Q: What does DFT (r2SCAN) give for Gd3ZnAlS7 (space group P63)?
A: The shear modulus is 33 GPa and the E is 82 GPa.

Task: estimate the Boltzmann equation in r2SCAN+rVV10 result for Al2CTe (space group I-42d).
Answer: off-diagonal fraction κ_OD/κ_L at 300 K (BTE, r2SCAN) 0.78 %, highest-to-lowest directional ratio of lattice thermal conductivity κ_l at 300 K obtained by solving the BTE with r2SCAN force constants 1.14, lattice thermal conductivity along the least conductive direction at 300 K (BTE, r2SCAN) 20.15 W m⁻¹ K⁻¹, mean phonon Γ/ω at 300 K (r2SCAN BTE) 0.48 % and average lattice thermal conductivity at 300 K (r2SCAN+rVV10) 21.1 W m⁻¹ K⁻¹

Task: estimate the Boltzmann equation in r2SCAN result for cubic double perovskite barium zinc tungstate (temperature: 300).
Answer: average κ_L at 300 K (BTE, r2SCAN) 4.70 W m⁻¹ K⁻¹, smallest principal value of the lattice thermal conductivity tensor at 300 K calculated with the r²SCAN functional 4.70 W m⁻¹ K⁻¹, highest-to-lowest directional ratio of lattice thermal conductivity κ_l at 300 K obtained by solving the BTE with r2SCAN force constants 1.00, mean phonon Γ/ω at 300 K (r2SCAN BTE) 2.20 % and off-diagonal fraction κ_OD/κ_L at 300 K (BTE, r2SCAN) 6.67 %

Task: estimate the hybrid DFT (HSE06) result for La2(CN2)3 (space group C2/m).
Answer: formation energy -0.82 eV/atom
Experiment gives La2(CN2)3 (phase not stated) a formation enthalpy of -0.903 eV/atom (298 K).

Task: estimate the the Bethe-Salpeter equation (on r2SCAN's bands) result for monoclinic indium digermanate.
Answer: E_b^BSE (lowest singlet exciton) 0.287 eV, oscillator strength of the first bright exciton along its strongest polarization direction 0.9 per nm³, total oscillator strength f_tot of the first bright exciton 0.29 per nm³, energy of the first non-dark singlet exciton relative to the lowest singlet 0.000 meV and first bright exciton energy above S_1 0.000 meV

Task: estimate the TASK result for ilmenite-type cadmium metastannate.
Answer: calculated electronic band gap 2.77 eV
In experiments on it, the band gap is 3.07 eV (ilmenite).

Task: estimate the r2SCAN+rVV10 result for Al2GaP3 (space group Cc).
Answer: lattice thermal conductivity κ_a at 300 K from r2SCAN BTE calculations 38.68 W m⁻¹ K⁻¹, lattice thermal conductivity along the b axis at 300 K (BTE, r2SCAN) 35.30 W m⁻¹ K⁻¹, lattice thermal conductivity along the c axis at 300 K (BTE, r2SCAN) 40.09 W m⁻¹ K⁻¹, mean free path above which phonons carry half of the heat at 300 K (Boltzmann transport, r²SCAN) 415.0 nm, κ_L (avg., isotopically pure, 300 K, r2SCAN-BTE) 38.72 W m⁻¹ K⁻¹ and 4-phonon to total scattering rate ratio for heat-carrying modes (phonon BTE, r2SCAN, 300 K) 5.1 %

Q: What does linear response in r2SCAN give for BaPtGe3 (space group I4mm)?
A: The EPC constant λ is 0.40.

Task: estimate the DFT (r2SCAN) result for Cu3AsSe4 (space group Pmn2_1).
Answer: formation energy -0.19 eV/atom
When Cu3AsSe4 (I-42m) is measured, the formation enthalpy is -157.2 kJ/mol, or -0.2037 eV/atom (298 K, EMF).

Task: estimate the DFT (r2SCAN) result for δ1-molybdenum mononitride.
Answer: spectral width of the hyperbolic region 0.00 eV, C* 17, CIELAB lightness 70, color coordinate a* 12, color coordinate b* 12 and lowest principal plasma energy 7.36 eV

Q: What does DFT (r2SCAN) give for Fe9Lu2Tm (space group R-3m)?
A: The formation energy is -0.05 eV/atom.

Q: What does Boltzmann equation in r2SCAN+rVV10 give for FeMn2O5 (space group Cmcm) (remark: without scattering by electrons or spins; metallic, and in good metals electrons carry most of the heat; the lattice part leaves out scattering by electrons, so may be too high)?
A: The highest-to-lowest directional ratio of lattice thermal conductivity κ_l at 300 K obtained by solving the BTE with r2SCAN force constants is 1.72, the lattice thermal conductivity along the least conductive direction at 300 K (BTE, r2SCAN) is 3.03 W m⁻¹ K⁻¹ and the average κ_L at 300 K (BTE, r2SCAN) is 4.03 W m⁻¹ K⁻¹.

Q: What does r2SCAN for the defects, against the other code's G0W0 band edges give for AlTaO4 (space group C2/m)?
A: The p-type pinning level above the G0W0 valence band edge is 2.46 eV and the E_CBM(G0W0) − E_F at the n-type doping limit is 0.55 eV.

Q: What does AMSET without the carriers' screening of phonons (r2SCAN's bands fitted to HSE06's, with spin-orbit coupling) give for AlCd2AgS4 (space group Pmn2_1) (temperature: 600, bands: hse06, carriers: holes, doping: 19)?
A: The Seebeck coefficient calculated with AMSET at 600 K and a hole concentration of 10¹⁹ cm⁻³ is 479 μV/K, the peak thermoelectric power factor (PF) for holes calculated with AMSET at 600 K is 3.1 μW/(cm K²), the (S²σ)_max for hole doping along the highest-PF axis (AMSET, T = 600 K) is 4.9 μW/(cm K²), the thermoelectric power factor (PF) anisotropy ratio, best/worst axis, with hole doping optimized for the best axis (AMSET, T = 600 K) is 2.4 and the figure of merit zT at 600 K and optimal hole doping, using an assumed value of κ_l is 0.17.

Task: estimate the DFT (r2SCAN) result for CoFe4Nd (space group P-6m2).
Answer: volume 15.3 Å³/atom

Task: estimate the a thermal average over PBEsol's bands (fitted to HSE06's) result for ZnCa4O5 (space group I4).
Answer: conduction-band conductivity mass m*_σ based on HSE06 band energies 0.434 m_e

Task: estimate the DFT (r2SCAN) result for the Zr5O2N (100) surface (space group C2/c).
Answer: surface formation energy 1.85 J/m²

Q: What does DD-RSH-CAM with spin-orbit coupling give for HgGa4As4S (space group R3m)?
A: The calculated lowest direct band-to-band transition energy minus band gap in DD-RSH-CAM is 0.00 eV.

Q: What does phonons at Γ and the response to a field (r2SCAN) give for Bi2O2Se (space group I4/mmm)?
A: The effective POP energy is 31 meV.

Task: estimate the DFT (r2SCAN) result for Co7Ge (space group Cmmm).
Answer: calculated density 9.01 g/cm^3, energy above the convex hull of competing phases 53 meV atom⁻¹, atomisation energy per atom 4.59 eV/atom and density of states at the Fermi level 0.61 per eV per atom

Task: estimate the r2SCAN+rVV10 result for Al2GeTe (space group I-42d).
Answer: ε(0) 12.3

Task: estimate the DFT (r2SCAN) result for Pd6Ca5Ge6 (space group Im-3m).
Answer: electrical resistivity of a square nanowire 8 nm wide at 300 K (r2SCAN, with any SOC correction) 51.7 μΩ cm, electron transport relaxation time τ_tr at 300 K (Drude model, r2SCAN, incl. any SOC correction) 16.4 fs, phonon-limited resistivity at 77 K from the Ziman formula (r2SCAN, including any spin-orbit correction) 3.24 μΩ cm, r2SCAN plasma energy including any spin-orbit correction 3.95 eV, temperature coefficient of the phonon-limited resistivity at 300 K (r2SCAN, with any spin-orbit correction) 0.357 % per K and ratio of worst-direction to best-direction resistivity in r2SCAN, after any SOC correction 1.00

Task: estimate the r2SCAN+U result for usovite-type V2CoCaBa2F14.
Answer: net magnetization 0.00 μB/atom

Q: What does strained cells' stresses (r2SCAN) give for BeHgSe2 (space group I-42d) (temperature: 300, bands: hse06, carriers: electrons, doping: 19)?
A: The longitudinal modulus M passed to AMSET is 103 GPa.